ε-Cu₃Sn (Pmmn), with the a axis shorter than b | r2SCAN with spin–orbit coupling (remark: not checked against measurements) | a-axis ρ₀λ figure of merit in the constant-mean-free-path approximation 9.52 ×10⁻¹⁶ Ω m² | (ρ₀λ)_b, constant mean free path 9.54 ×10⁻¹⁶ Ω m² | ρ₀λ product along c (constant mean free path approximation) 10.3 ×10⁻¹⁶ Ω m² | (ρ₀λ)_avg, average over transport directions, constant mean free path 9.79 ×10⁻¹⁶ Ω m²
a-In-Zn-O (cation ratio In:Zn = 1:5), O atom (of a hydroxyl; neighbours Zn at 2.06 Å (which has 4 O), Zn at 2.07 Å (4 O), Zn at 2.09 Å (4 O); H at 0.970 Å; 0.97 Å from the defect) at interstitial H (charge +1; as a hydroxyl; nearest metals Zn at 2.4 Å, Zn at 2.5 Å, Zn at 2.5 Å, Zn at 2.6 Å and Zn at 2.7 Å) | HSE06 ΔSCF on r2SCAN geometries (remark: a learned potential made the glass; includes a lasting rearrangement of the glass; without the cell's charged background, about 0.2 eV higher per unit of positive charge) | ΔE_B(O 1s) with respect to the pristine-film O average 2.21 eV
Ga-As bond breaking by acid hydrolysis (H₃O⁺, aqueous) in the Ga(OH)₂(H₂O)-AsH₂ cluster model of GaAs, 4 further explicit waters, etchant at 1 mol/L, hydrolysis | PBE0-D3(BJ)/SMD//B3LYP-D4 (remark: this method missed its lab check; includes the metal's uptake of water; the metal may hold too few waters) | complexation free energy at 25 °C (reactant complex minus separated reactants) -34.2 kJ/mol | Gibbs energy of the first transition state relative to the separated reactants (3 H transfers, 25 °C) 31.6 kJ/mol | Gibbs free energy of the intermediate (bond intact, no new ligand other than water on the metal) relative to the separated reactants at 25 °C 5.0 kJ/mol | Gibbs free energy of the product complex relative to the separated reactants at 25 °C -0.9 kJ/mol
Si(OH)₃-SiH₃ + HF + H₃O⁺ (aqueous Si–Si cleavage, Si cluster model), 3 further explicit waters, etchant at 1 mol/L, its parts already together, associative path | ωB97M-V/SMD//B3LYP-D4 (remark: this method missed its lab check; the change with temperature is unreliable) | ΔG‡(80 °C, largest rise from reactants or any earlier minimum) 104.9 kJ/mol | log10 of the pseudo-first-order Eyring rate constant per bond in s⁻¹ at 80 °C and 1 mol/L preassociated etchant -2.6